Calculated properties

- Ti3MoNi2 intermetallic (P4/mmm, #123), (110) surface plane, 8.7 Å slab: EAM (force field) surface energy per unit area 1.68 J/m²
- indium gallium selenide (InGaSe2) (P3m1, #156), sheet, 3-layer-thick film: rev-vdW-DF2 computed band gap Eg 0.70 eV
- Sc2Cu2In intermetallic (P4/mbm, #127), (100) surface plane, 10.7 Å slab: HSE06 electronic density of states near the Fermi level (within about 0.2 eV) 0.676 states/eV per atom
- hafnium tungsten titanium oxide (Hf2WTiO8) (C2, #5), neutral vacancy on the Hf sublattice (V_Hf), 36-atom host supercell: r2SCAN+D3(BJ) total magnetic moment per cell 0.019 μB, largest single-site spin moment (m_max) 0.469 μB
- Sr2Pt3PdSi4 (P-4m2), neutral Pd-on-Si antisite (site 1 of 3), 30-atom cell, from the pure elements: PBEsol ΔEf 1.01 eV
- Al2Ga3NP4, (010) film, film thickness ~8 Å, plane indexed on the ordered lattice: SG4 ionization energy 5.45 eV
- CuInSn intermetallic (R-3m, #166), (11-20) surface plane, 8.9 Å slab: PET-OMat-S (machine-learned potential) surface energy per unit area 0.51 J/m²
- aluminum arsenide (AlAs), substitutional Pb on the Al site (Pb_Al), sublattice concentration 1/27: r2SCAN (remark: doubtful) total magnetic moment per cell 0.250 μB, largest single-site spin moment (m_max) 0.026 μB
- tungsten aluminum selenide (W4AlSe8) (F-43m, #216), (001) surface plane, 15.2 Å slab: HSE03 electronic density of states near the Fermi level (within about 0.2 eV) 0.365 states/eV per atom
- Al3InN3P (P3m1, #156), substitutional As on the P site (As_P), sublattice concentration 1/4: HSE06 electronic density of states near the Fermi level (within about 0.4 eV) 0.052 states/eV per atom
- BrI2Pt (C2/c, #15): HSE06 computed band gap Eg 0.93 eV
- Cu2SiTe3 (Imm2), (100) surface, 4.2 Å film: HSE06 ionization energy 5.22 eV